Calculated properties

(0 0 1) Pd3Bi2Te2 surface [C2/m]; r2SCAN; work function: 4.59 eV
Sc2Hf3BN4 [C2/m]; r2SCAN; crystallographic density D_x: 9.60 g/cc; energy relative to the most stable decomposition products: 69 meV/atom; cohesion energy: 7.05 eV atom⁻¹; DOS at the Fermi level: 0.15 per eV per atom
Ag2SnTe2S [Cmc21], interstitial Ag; the study of a defect (r2SCAN+rVV10, against HSE06's band edges); defect formation energy at mid-gap under the most favorable growth conditions: 0.33 eV; formation energy of the interstitial with the Fermi level at midgap, referenced to the pure element: 0.21 eV
Ca2Pd2Bi [Fdd2]; r2SCAN; total magnetic moment per atom: 0.00 μB per atom
cristobalite-like germanium diselenide [I-42d]; r2SCAN+rVV10; V/N: 27.1 Å3/atom
(1 0 3) ThFe2Si2 surface [I4/mmm], spin-unpolarized; r2SCAN; work function: 3.89 eV
Nb5Al3C [P63/mcm]; r2SCAN; crystallographic density D_x: 6.55 g/cc; energy relative to the most stable decomposition products: 42 meV/atom; cohesion energy: 6.06 eV atom⁻¹; DOS at the Fermi level: 0.35 per eV per atom
Sr3Ni2In3 [C2/m]; r2SCAN; calculated electronic band gap: 0.00 eV
FeNiPt2 [P4/mmm]; r2SCAN; crystallographic density D_x: 15.50 g/cc; energy relative to the most stable decomposition products: -25 meV/atom; cohesion energy: 5.46 eV atom⁻¹; DOS at the Fermi level: 0.54 per eV per atom [experimental value: density 15.39 g/cm³ (ferronickelplatinum)]
Rb2SiF6 [Fm-3m]; HSE06; calculated electronic band gap: 9.81 eV
Ti3Cu2 [I4/mmm]; r2SCAN+rVV10; total magnetic moment per atom: 0.00 μB per atom
ordered BeSiAs0.5P1.5 [C2]; DD-r2SCANH with spin-orbit coupling; DD-r²SCANH direct–fundamental gap difference E_g,dir − E_g: 0.13 eV
Cu2ZnSnTe3Se [P1]; r2SCAN; bulk modulus: 54 GPa
(1 1 0) MoB-type tungsten monoboride surface, slab: large; RPBE; RPBE ΔE_ads(*H): -0.12 eV; adsorption energy of OH calculated with the RPBE functional: -0.472 eV; relative adsorption energy E_ad(H) − E_ad(OH) at the RPBE level: 0.35 eV
(1 1 1) NaB6 surface [Pm-3m]; PBEsol; work function: 5.22 eV
Mn3Os13 [Amm2]; r2SCAN; largest site-resolved magnetic moment: 3.23 μ_B; magnetisation μ_0M: 0.10 T; absolute value of the spin polarization at E_F: 9 %; magnetic energy difference ΔE = E_other − E_FM (lowest-energy other order): -138 meV per magnetic atom
Ba4InTaO8 [Cmmm]; the study of doping limits (r2SCAN, against HSE06's band edges); E_C − E_F at the n-type doping limit: 0.96 eV; p-type Fermi-level pinning energy above the valence-band maximum: 0.81 eV
MnIrO4 [Cmmm]; r2SCAN+rVV10; total magnetic moment per atom: 0.35 μB per atom
(1 0 0) Ba8Sr7CdTi16O48 surface [I4mm]; r2SCAN; surface energy γ: 1.44 J m⁻²
CsAg3Se2 [C2/m]; r2SCAN; crystallographic density D_x: 6.43 g/cc; energy relative to the most stable decomposition products: -18 meV/atom; cohesion energy: 2.93 eV atom⁻¹
Ru4ZnP2 [P4/mmm]; r2SCAN; modulus of rigidity: 80 GPa; Young's modulus: 216 GPa
germanium ditelluride [P-3m1]; r2SCAN+rVV10; V/N: 27.2 Å3/atom
Mn7Sb10O18Cl8 [P-1]; r2SCAN+U+rVV10; energy barrier for interlayer sliding: 8.41 meV/Å^2
AgGaTeSe [Cc]; r2SCAN+rVV10; formation energy: -0.40 eV atom⁻¹
(0 0 1) Hf15NbC8N8 surface [P1]; r2SCAN; surface energy γ: 2.47 J m⁻²
β-gallium oxide [C2/m]; HSE06; calculated minimum direct energy gap: 4.26 eV; calculated E_g^SOC: 4.24 eV [experimental value: smallest direct gap 4.9 eV (β, ARPES), band gap 4.9 eV (direct)]
(1 0 -1) ordered Sr0.5Ca0.5O2 surface [C2]; r2SCAN; VBM depth below vacuum: 4.73 eV
Ag16Cu8P7NS32 [I-4]; r2SCANh; formation energy: -0.25 eV atom⁻¹
MgPdSn [F-43m]; r2SCAN; crystallographic density D_x: 6.63 g/cc; energy relative to the most stable decomposition products: -7 meV/atom; cohesion energy: 3.56 eV atom⁻¹; DOS at the Fermi level: 0.42 per eV per atom
La2Ni21B6 [Fm-3m]; r2SCAN; total magnetic moment per atom: 0.04 μB per atom
Ti5NbC3 [C2/m]; r2SCAN; crystallographic density D_x: 5.10 g/cc; energy relative to the most stable decomposition products: 42 meV/atom; cohesion energy: 6.57 eV atom⁻¹; DOS at the Fermi level: 0.56 per eV per atom
YZrFe4 [F-43m]; r2SCAN; modulus of rigidity: 70 GPa; Young's modulus: 174 GPa